Calculated properties

Crystal	Symmetry	System	Theory	Remark	Result
Ni2PtF8(001) surface	C2/m, #12	12.5 Å thick	HSE	not the ground state	mean nearest-neighbor separation 1.942 Å; distance between the top and bottom atomic planes of the slab 10.97 Å; smallest interatomic separation 1.895 Å
HfZr3O	R-3m, #166	fluorine replacing oxygen (F(O)), 1 of 7 replaced	r2SCAN+D3(BJ)	-	ΔE_sub 2.1 eV
Zr3NiCu2Al3	P-62m, #189	-	GGA-PBEsol	-	near-Fermi-level density of states (DOS, window half-width ≈ 0.2 eV) 0.524 states/eV per atom; VRH shear modulus G 76.86 GPa; E_Hill 194.4 GPa; elastic constant C11 223.5 GPa; elastic constant C12 85.10 GPa; elastic constant C13 106.6 GPa
In2SeS(100) surface	P2/m, #10	13.9 Å thick	r²SCAN	-	theoretical electronic band gap 0.0 eV
InTaO4	C2/m, #12	-	HSE	-	theoretical lowest direct bandgap 5.744 eV
Pt6SiGe	I-42m, #121	-	r²SCAN	-	mass density 17.57 g/cm^3; mean nearest-neighbor separation 2.503 Å; average distance d_avg from Ge to the 12 nearest atoms 2.789 Å; average distance d_avg from Si to the 12 nearest atoms 2.782 Å
Mg4Ag3Sn	R-3m	-	optB88-vdW	-	near-Fermi-level density of states (DOS, window half-width ≈ 0.4 eV) 0.283 states/eV per atom
Fe4PdNi5	Pmmm, #47	-	BEEF-vdW	-	magnetization M 1.4 μB per atom